Calculated properties

compound	space group	functional	volume [Å^3/atom]
Rh3Ag2In	P4/mmm	SevenNet-0 (machine-learned potential)	16.5